With optB88-vdW, we obtain for YZrBi (space group P4/nmm) a formation enthalpy of -0.56 eV atom⁻¹.
Calculations on double perovskite Cs2NaScBr6 (space group Fm-3m, No. 225) with PBEsol yield a formation enthalpy of -1.92 eV atom⁻¹.
With r2SCAN+D3(BJ)-ATM, we obtain for Cs2VOF5 (space group I4mm, No. 107) a formation enthalpy of -3.09 eV atom⁻¹.
Calculations on Zr3Pd5AuAl3 (space group Imm2) with PBEsol yield a formation enthalpy of -0.78 eV atom⁻¹.
With PBEsol, we obtain for NiAu4Cu2 (space group I4/mmm, No. 139) a formation enthalpy of 0.04 eV atom⁻¹.
With GAM, we obtain for LaZrNi2 (space group Amm2) a formation enthalpy of -0.10 eV atom⁻¹.
Calculations on Sr3Sc2O5Se (space group P4/mmm, No. 123) with r2SCAN yield a formation enthalpy of -3.28 eV atom⁻¹.
Calculations on Sc2CdGa3 (space group P3m1) with SOGGA yield a formation enthalpy of -0.54 eV atom⁻¹.